{"formula": "Fe5Li3S8", "sg": "P-4, #81", "case": "transition: Curie", "xc": "r2SCAN linear response, mean field", "Curie temperature T_C in the mean-field approximation (linear-response method) [K]": 1239}
{"formula": "Pd2Sb", "sg": "P4/nmm, #129", "case": "ISPIN = 1", "xc": "r²SCAN", "formation energy from the elements [eV per atom]": -0.40}
{"formula": "Ti6PbBi", "sg": "Pm-3", "xc": "GGA-PBEsol", "magnetic moment per atom [μB/atom]": 0.00}
{"formula": "Cl6Fr2KY", "sg": "I4/m, #87", "xc": "r2SCAN+rVV10", "V/N [Å³/atom]": 34.2}
{"formula": "Ag4Se2SnTe", "sg": "R-3m, #166", "xc": "r2SCAN+rVV10", "density [g/cm³]": 7.32, "energy relative to the most stable decomposition products [meV/atom]": 80, "cohesive energy (E_coh) [eV per atom]": 3.14, "DOS at the Fermi level [per eV per atom]": 0.04}
{"formula": "CrLi2O4", "sg": "R3, #146", "xc": "GGA-PBE", "density [g/cm³]": 1.85, "energy relative to the most stable decomposition products [meV/atom]": 35, "cohesive energy (E_coh) [eV per atom]": 4.87, "expt.": "CrLi2O4 (phenacite structure, R-3): density 2.426 g/cm³"}
{"formula": "B6GdTa2", "sg": "P6/mmm, #191", "xc": "GGA-PBE", "largest local moment [Bohr magnetons]": 6.77, "volume magnetization μ_0M [T]": 0.00, "spin polarization ratio at the Fermi energy (absolute value) [%]": 0.0, "E(lowest non-FM order) − E(FM) [meV per magnetic atom]": -2}
{"formula": "VO2", "sg": "Pmn21", "xc": "r2SCAN+U", "largest local moment [Bohr magnetons]": 0.82}
{"formula": "BaBi2MgMn", "sg": "I-4m2, #119", "xc": "r2SCAN with spin-orbit coupling, self-consistent", "magnetic anisotropy constant K (r²SCAN, self-consistent) [MJ/m³]": 0.38, "MCA energy per magnetic atom calculated self-consistently with r²SCAN [meV]": 0.371}
{"formula": "In3N5Y2", "sg": "Cmcm, #63", "xc": "r²SCAN", "formation energy from the elements [eV per atom]": -0.74}
{"formula": "Al5H4La4Si3", "sg": "Pmm2, #25", "case": "ion: H, by: vacancy", "xc": "the learned potential PET-MAD (on structures that it relaxed and DFT didn't)", "H vacancy migration barrier from a machine-learned potential [eV]": 0.40, "H vacancy migration barrier for 3D diffusion (machine-learning potential) [eV]": 1.47}
{"formula": "orthorhombic HNaO", "xc": "G0W0 from r2SCAN, before the exciton", "one-shot GW bandgap before subtracting the exciton binding energy [eV]": 6.78}